{"formula": "SiH2 adsorbed on Si-terminated hexagonal MoSi2(10-11)", "xc": "rev-vdW-DF2", "remark": "this method missed its lab check; some starts fell apart, so it may be short-lived", "formation energy relative to SiH4(g) and H2(g) [eV]": -0.80}